## the first transition state in the aqueous oxidation of the Zn-S bond of Zn(OH)(H2O)2-SH (a cluster model of ZnS) by Br2, 3 further explicit waters, etchant at 1 mol/L, multistep oxidation; at this point: S-Br forms
ωB97M-V/SMD//B3LYP-D4 results
Zn(central)–S(leaving) Wiberg index: 0.36
net atomic charge of the zinc centre from intrinsic atomic orbitals: 1.47 e
charge of the departing S atom in the intrinsic atomic orbital basis: -0.83 e